First-principles data

r²SCAN+rVV10 with independent particles and HSE06's gap predicts that Cu8Li8B9C30N9I16 (P2) (gap: HSE06, wavelength: 589, thickness: 500) has a spread of the onset of absorption between polarisations of 2.23 eV, an absorption coefficient at 589 nm of 3.42 per μm, a limiting solar efficiency of a film 500 nm thick of 30.1 % and an electronic permittivity by independent particles of 6.43.
r²SCAN+U with independent particles and r²SCAN+U's gap predicts that VNbSr2O6 (I4/m) has a spread of the onset of absorption between polarisations of 0.06 eV, an electronic permittivity by independent particles of 5.69, an absorption coefficient at 589 nm of 0.05 per μm and a limiting solar efficiency of a film 30 nm thick of 0.9 %.
r²SCAN with independent particles and HSE06's gap predicts that Pr2K4Se2S5 (P2) (gap: HSE06, wavelength: 589, thickness: 500) has a spread of the onset of absorption between polarisations of 0.72 eV, an absorption coefficient at 589 nm of 3.97 per μm, a limiting solar efficiency of a film 500 nm thick of 19.2 % and an electronic permittivity by independent particles of 4.76.
r²SCAN+U with independent particles and r²SCAN+U's gap gives Ca2FeOsO6 (P21/m) a spread of the onset of absorption between polarisations of 0.29 eV, an electronic permittivity by independent particles of 6.86, an absorption coefficient at 589 nm of 10.14 per μm and a limiting solar efficiency of a film 50 nm thick of 11.5 %.
r²SCAN+rVV10 with independent particles and HSE06's gap predicts that indium monosulfide (P63mc) has a spread of the onset of absorption between polarisations of 1.43 eV, an electronic permittivity by independent particles of 6.59, a limiting solar efficiency of a film 500 nm thick of 26.1 % and an absorption coefficient at 589 nm of 2.29 per μm.
r²SCAN with independent particles and HSE06's gap gives germanium diselenide (P42/nmc) a spread of the onset of absorption between polarisations of 0.50 eV, an electronic permittivity by independent particles of 7.57, a limiting solar efficiency of a film 500 nm thick of 25.2 % and an absorption coefficient at 589 nm of 3.82 per μm.
r²SCAN+D4 with independent particles and HSE06's gap predicts that GaGeSe (R-3m) has a spread of the onset of absorption between polarisations of 1.36 eV, a limiting solar efficiency of a film 500 nm thick of 25.1 %, an electronic permittivity by independent particles of 9.00 and an absorption coefficient at 589 nm of 2.26 per μm.
As measured, GaSe (P63/mmc) has an electronic permittivity of 5.76 (hexagonal, along c). r²SCAN with independent particles and HSE06's gap predicts that β-gallium selenide (P63/mmc) has a spread of the onset of absorption between polarisations of 1.30 eV, an electronic permittivity by independent particles of 7.46, a limiting solar efficiency of a film 500 nm thick of 20.4 % and an absorption coefficient at 589 nm of 1.24 per μm.
r²SCAN with independent particles and HSE06's gap gives GaIn2SiS3 (P-3m1) a spread of the onset of absorption between polarisations of 1.52 eV, an electronic permittivity by independent particles of 7.22, a limiting solar efficiency of a film 500 nm thick of 24.6 % and an absorption coefficient at 589 nm of 1.58 per μm.
r²SCAN+rVV10 with independent particles and HSE06's gap gives DyHS (P4/nmm) a spread of the onset of absorption between polarisations of 0.16 eV, an electronic permittivity by independent particles of 7.12, a limiting solar efficiency of a film 500 nm thick of 8.8 % and an absorption coefficient at 589 nm of 1.20 per μm.
r²SCAN with independent particles and HSE06's gap gives lithium metaborate (Pbcm) (gap: HSE06, wavelength: 589, thickness: 500) a spread of the onset of absorption between polarisations of 0.40 eV, an absorption coefficient at 589 nm of 0.00 per μm, a limiting solar efficiency of a film 500 nm thick of 0.0 %, an electronic permittivity by independent particles of 2.51 and a Abbe number of 73.1.
r²SCAN+U with independent particles and HSE06's gap gives PdMnO4 (Fdd2) (gap: HSE06, wavelength: 193, thickness: 500) a spread of the onset of absorption between polarisations of 0.00 eV, an absorption coefficient at 193 nm of 152.40 per μm, a limiting solar efficiency of a film 500 nm thick of 19.5 % and an electronic permittivity by independent particles of 9.91.